We ran LDA on r2SCAN+rVV10 geometries on an M-phase (P21/c) ZrO2 (111) film with 6 layers of metal ions and vacuum on both sides (bare, doped with 1 Al for Zr and 1 interstitial H per 49 Å² cell, dopants in the outermost cation layer) (remark: the same calculation in r2SCAN+rVV10 missed its lab check; includes a lasting rearrangement of the host) and found that its dopant segregation energy referenced to the central layers of the film (negative values favour segregation) is -1.038 eV per Al. We ran r2SCAN on r2SCAN+rVV10 geometries on a vacuum-separated HfO2 (010) slab containing 6 cation planes and constructed from the non-centrosymmetric orthorhombic structure (space group Pca2_1) (polar axis c, 2×1 cell, bare, doped with 1 Al for Hf and 1 interstitial H per 53 Å² cell, dopants in the outermost cation layer at the face with the higher vacuum level before doping) (remark: the same calculation in r2SCAN+rVV10 missed its lab check) and found that its dopant segregation energy referenced to the central layers of the film (negative values favour segregation) is -1.412 eV per Al.